Calculated properties

Compound  Case  Functional  Remark  Thermochemical threshold energy at 0 K [eV]
the gas-phase dissociative ionization e⁻ + ScPhCl2 → ScPhCl + Cl⁺ + 2 e⁻  -  B2GP-PLYP-D3(BJ)//ωB97X-D3(BJ)  not checked against measurements  18.20
gas-phase dissociative ionization e⁻ + SnMe(NMe2) → SnMe + NMe2⁺ (rearranged) + 2 e⁻  -  r2SCAN-D4//ωB97X-D3(BJ)  not checked against measurements  8.56
gas-phase ion-pair formation e⁻ + Co(iPr-amd)2 → Co(iPr-amd)⁺ + iPr-amd⁻ + e⁻  iPr-amd: N,N'-diisopropylacetamidinato  r2SCAN-D4//ωB97X-D3(BJ)  not checked against measurements  8.05
gas-phase dissociative electron attachment e⁻ + Mg(EtCp)(OH) → Mg(OH)⁻ + EtCp  -  B2GP-PLYP-D3(BJ)//ωB97X-D3(BJ)  not checked against measurements  2.40
the gas-phase dissociative ionization e⁻ + Ru(CO)(PMe3) → Ru(PMe3)⁺ + CO + 2 e⁻  -  CCSD(T)//ωB97X-D3(BJ)  not checked against measurements; a large triples correction; a ground state's spin is unsure  8.12
the gas-phase dissociative electron attachment e⁻ + Sc(SiMe3)Cl2 → Sc(SiMe3)Cl + Cl⁻  -  CCSD(T)//ωB97X-D3(BJ)  not checked against measurements  1.84
gas-phase dissociative ionization e⁻ + Se(NH2)(NHtBu) → Se(NH2)⁺ + NHtBu + 2 e⁻  -  r2SCAN-D4//ωB97X-D3(BJ)  not checked against measurements  10.58
gas-phase dissociative electron attachment e⁻ + SnMe3(NHMe) → SnMe2(NHMe) + CH3⁻  -  CCSD(T)//ωB97X-D3(BJ)  not checked against measurements  2.82
electron-induced ion-pair dissociation of gaseous AsCl2(NiPr2) into the AsCl2⁻ anion and a rearranged NiPr2⁺ cation  -  B2GP-PLYP-D3(BJ)//ωB97X-D3(BJ)  not checked against measurements; a ground state's spin is unsure  5.49
the gas-phase dissociative electron attachment e⁻ + AsH(NEt2)2 → AsH(NEt2)⁻ + NEt2  -  ωB97M-V//ωB97X-D3(BJ)  not checked against measurements  1.27
gas-phase dissociative electron attachment e⁻ + Ru(vtms)(CO)4 → Ru(CO)4⁻ + SiMe3(vinyl)  vtms: vinyltrimethylsilane  r2SCAN-D4//ωB97X-D3(BJ)  not checked against measurements  -0.83
gas-phase dissociative ionization e⁻ + VEt3(OH) → VEt3 + OH⁺ + 2 e⁻  -  B2GP-PLYP-D3(BJ)//ωB97X-D3(BJ)  not checked against measurements  17.46
the gas-phase dissociative electron attachment e⁻ + NbF4(OiPr) → NbF3(OiPr) + F⁻  -  PBE0-D3(BJ)//ωB97X-D3(BJ)  not checked against measurements  2.05
gas-phase dissociative ionization e⁻ + ZrCl2(NMe2) → ZrCl2 + NMe2⁺ (rearranged) + 2 e⁻  -  CCSD(T)//ωB97X-D3(BJ)  not checked against measurements  10.00
gas-phase ion-pair formation e⁻ + AlMe2(NHtBu) → AlMe(NHtBu)⁺ + CH3⁻ + e⁻  -  CCSD(T)//ωB97X-D3(BJ)  not checked against measurements  9.40
the gas-phase dissociative ionization e⁻ + TeCl(OtBu) → Te(OtBu) + Cl⁺ + 2 e⁻  -  PBE0-D3(BJ)//ωB97X-D3(BJ)  not checked against measurements  15.74
gas-phase dissociative ionization e⁻ + Ti(NMe2)3(OSiH3) → Ti(NMe2)2(OSiH3)⁺ + NMe2 + 2 e⁻  -  B2GP-PLYP-D3(BJ)//ωB97X-D3(BJ)  not checked against measurements  9.40
gas-phase dissociative ionization e⁻ + FeCpMe(CO)2 → FeCp(CO)2⁺ + CH3 + 2 e⁻  -  B2GP-PLYP-D3(BJ)//ωB97X-D3(BJ)  not checked against measurements  9.60
gas-phase dissociative ionization e⁻ + GeCl3(hfac) → GeCl2(hfac) + Cl⁺ + 2 e⁻  hfac: hexafluoroacetylacetonato  ωB97M-V//ωB97X-D3(BJ)  not checked against measurements  15.96
reaction Mn(CF3)(CO)4(g) + e⁻ → Mn(CO)4⁻(g) + CF3(g)  -  r2SCAN-D4//ωB97X-D3(BJ)  not checked against measurements; the double hybrid and the other functionals disagree  0.08
gas-phase dissociative electron attachment e⁻ + VCl3(NEt2) → VCl3 + NEt2⁻  -  r2SCAN-D4//ωB97X-D3(BJ)  not checked against measurements  2.33
the gas-phase dissociative electron attachment e⁻ + HfH(NMe2)2 → HfH(NMe2) + NMe2⁻  -  r2SCAN-D4//ωB97X-D3(BJ)  not checked against measurements; the spin-orbit correction may lower a closed shell slightly too much  3.65
gas-phase dissociative electron attachment e⁻ + AsH(NEtMe)2 → As(NEtMe)2⁻ + H  -  CCSD(T)//ωB97X-D3(BJ)  not checked against measurements  1.98
gas-phase dissociative ionization e⁻ + Pt(CO)3(py) → Pt(CO)3 + pyridine⁺ + 2 e⁻  py: pyridine  PBE0-D3(BJ)//ωB97X-D3(BJ)  not checked against measurements  9.29
the gas-phase dissociative electron attachment e⁻ + SeH(OSiMe3) → Se(OSiMe3)⁻ + H  -  B2GP-PLYP-D3(BJ)//ωB97X-D3(BJ)  not checked against measurements  0.89
gas-phase dissociative ionization e⁻ + AsCl2(hmds) → AsCl(hmds) + Cl⁺ + 2 e⁻  hmds: bis(trimethylsilyl)amido  B2GP-PLYP-D3(BJ)//ωB97X-D3(BJ)  not checked against measurements  16.07
gas-phase dissociative electron attachment e⁻ + CrCp(CO)2(NO) → Cr(CO)2(NO) + Cp⁻  -  r2SCAN-D4//ωB97X-D3(BJ)  not checked against measurements; the double hybrid and the other functionals disagree  3.12
gas-phase EI fragmentation WOF4(AsH3) + e⁻ → [WOF3(AsH3)]⁺ + F + 2e⁻  -  CCSD(T)//ωB97X-D3(BJ)  not checked against measurements; some of this molecule's thresholds have a large triples correction  12.64
gas-phase dissociative ionization e⁻ + Mg(OH)(dmap) → Mg(dmap)⁺ + OH + 2 e⁻  dmap: 1-dimethylamino-2-propoxo  ωB97M-V//ωB97X-D3(BJ)  not checked against measurements  10.72
electron-induced heterolytic cleavage NbFCl4 → NbFCl3⁺ + Cl⁻ in the gas phase  -  CCSD(T)//ωB97X-D3(BJ)  not checked against measurements; some of this molecule's thresholds have a large triples correction  7.40
[M − O]⁻ channel of gas-phase DEA to M = WOCl4(py), yielding WCl4(py)⁻  py: pyridine  B2GP-PLYP-D3(BJ)//ωB97X-D3(BJ)  not checked against measurements  4.29
Cl⁺ fragment ion production via e⁻ + TaCl3Br2 → TaCl2Br2 + Cl⁺ + 2e⁻ in the gas phase  -  CCSD(T)//ωB97X-D3(BJ)  not checked against measurements  16.45